{"compound": "rhombohedral SiI3", "space_group": "R-3, No. 148", "method": "HSE06+D3", "formation energy ΔEcp relative to the most competing phases [meV atom⁻¹]": -16}
{"compound": "orthorhombic VNbK2O6", "space_group": "Amm2, No. 38", "method": "r²SCAN", "formation energy ΔEcp relative to the most competing phases [meV atom⁻¹]": 41}
{"compound": "tetragonal PtPdSrH3", "space_group": "I4mm, No. 107", "method": "r²SCAN", "formation energy ΔEcp relative to the most competing phases [meV atom⁻¹]": 138, "DOS(EF) [per eV per atom]": 0.18}
{"compound": "trigonal V5K3O14", "space_group": "P31m, No. 157", "method": "r²SCAN", "formation energy ΔEcp relative to the most competing phases [meV atom⁻¹]": 31}
{"compound": "triclinic LiPHF5", "space_group": "P-1, No. 2", "method": "r²SCAN", "formation energy ΔEcp relative to the most competing phases [meV atom⁻¹]": 30}
{"compound": "tetragonal PtNi2Si", "space_group": "I4/mcm, No. 140", "method": "r²SCAN", "formation energy ΔEcp relative to the most competing phases [meV atom⁻¹]": 19, "DOS(EF) [per eV per atom]": 0.27}
{"compound": "orthorhombic BeHCl", "space_group": "P212121, No. 19", "method": "r²SCAN", "formation energy ΔEcp relative to the most competing phases [meV atom⁻¹]": 17}
{"compound": "tetragonal TiBaO3", "space_group": "P4bm, No. 100", "method": "r²SCAN", "formation energy ΔEcp relative to the most competing phases [meV atom⁻¹]": -39}